| compound | space group | theory | bulk modulus B0 [GPa] | experiment |
|---|---|---|---|---|
| platinum molybdenum oxide (Pt₂MoO₇) | P2₁/c, #14 | PBEsol | 167 | - |
| Li₂V(PO₄)F₂ | Pna2₁, #33 | r²SCAN+U | 63 | - |
| intermetallic Ti₂MoFe₆ | R3̄m, #166 | PBEsol | 212 | - |
| K₂Co(SeO₄)₂·2H₂O | P1̄, #2 | r²SCAN+U | 34 | - |
| FLiBe | Fd3̄m, #227 | r²SCAN+rVV10 | 90 | - |
| intermetallic LuScTcAu | P4/nmm, #129 | PBEsol | 121 | - |
| lithium chromium titanium nitride (Li₂CrTi₃N₆) | Pm, #6 | r2SCAN | 141 | - |
| Sc2HPO | P3m1 | r²SCAN+D4 | 127 | - |
| erbium manganese silicide (Er₂Mn₃Si) | R3̄m, #166 | r2SCAN | 71 | - |
| HfTaOs4Al2 | P4/mmm | r2SCAN | 262 | - |
| CaB₂C₂ | Cmce, #64 | r²SCAN+rVV10 | 137 | - |
| LiMgZnCoMn₂O₈ | P4₃, #78 | r²SCAN+U | 166 | - |
| Ba₆AuScHf₂Ti₂O₁₈ | P3m1, #156 | r2SCAN | 138 | - |
| intermetallic MnPd | P4/mmm, #123 | r2SCAN | 129 | - |
| LiCu₂AsO₄ | I4̄2m, #121 | r²SCAN+U+rVV10 | 96 | - |
| V₃₃Cr₃B₁₆As₆ | I4, #79 | r2SCAN | 245 | - |
| intermetallic La₅Cu₄GaAl₁₅ | P1, #1 | r2SCAN | 84 | - |
| cobalt molybdenum fluoride (CoMo₂F₁₂) | P1̄, #2 | r²SCAN+U+rVV10 | 23 | - |
| sodium iron nickel antimonide (NaFe₃Ni₄Sb₄) | P4̄3m, #215 | r2SCAN | 106 | - |
| beryllium aluminate | Fd3̄m, #227 | r2SCAN | 226 | BeAl2O4 (chrysoberyl, Pnma): bulk modulus 240 GPa (single crystal, 298 K, adiabatic) |
| Co7Si | Im-3m | r2SCAN | 206 | - |
| intermetallic La₃Ni₄ | Cmcm, #63 | r2SCAN | 77 | - |
| manganese iron indium oxide (MnFe₂In₃O₉) | Cmcm, #63 | r²SCAN+U | 185 | - |
| Mn₃O₂(SO₄) | R3, #146 | r²SCAN+U | 46 | - |
| BeCN₂ | P2₁/c, #14 | r2SCAN | 192 | - |
| vanadium osmium iridium boride (V₉Os₃Ir₂B₂₂) | P6̄m2, #187 | r2SCAN | 305 | - |
| iron gallium germanide (Fe₆GaGe) | P4/mmm, #123 | r2SCAN | 162 | - |
| CuSi₂N₃ | Imm2, #44 | r2SCAN | 226 | - |
| ordered Mg₀.₅Zn₀.₅Be₂N₂ | P2/m, #10 | r2SCAN | 205 | - |
| strontium cobalt silicide (SrCoSi) | P4/nmm, #129 | PBEsol | 41 | - |
| ZnGaAsPo | P3m1 | r2SCAN | 53 | - |
| ScMnB₃C | Pbam, #55 | r2SCAN | 231 | - |